Computed values

[r2SCAN+rVV10] amorphous SiO2 with 4.1 OH per nm², band of the antisymmetric Si-O stretch of O bonded to C and Si (mixed with the skeletal bend at Si bonded to C and three O; O-C stretch of CH3 bonded to O; one mode per cell) at the reacting site after the step O-H* + Si(nPr)(OMe)3 → O-Si(nPr)(OMe)2* + MeOH, 1.5 nm² cell (remark: not checked against measurements; one small patch, and a learned potential made the glass; the product may have lower forms): IR intensity per cell with the field normal to the surface = 0.2 km/mol